Calculated properties

Q: What does RPBE//r2SCAN+rVV10 give for the reaction C2H3O2* + H2 → AcOH + H* at a full inhibitor layer of acetic acid (bound by AcOH → C2H3O2* + ½ H2; 5.6 per nm²) on clean TiN(100) surface (lateral cell area: 1.78 nm²) (remark: r2SCAN+rVV10 missed its lab check on layers' densities and losses; a lower path may exist; the saddle may be that of another motion; the top comes before the co-reactant splits)?
A: The activation energy E$_{a}$ referenced to the adsorbed state is 1.32 eV and the energy of the transition state with respect to the separated reactants is 1.41 eV.

Q: What does RPBE//r2SCAN+rVV10 give for the reaction Rh(acac)3 → Rh(acac)2* + acac* (Rh(acac)3 = tris(acetylacetonato)rhodium) on bare Cu(111) surface (lateral cell area: 1.48 nm²) (remark: r2SCAN+rVV10 missed its lab check on barriers; a lower, reacted state exists)?
A: The activation energy E$_{a}$ referenced to the adsorbed state is 1.83 eV.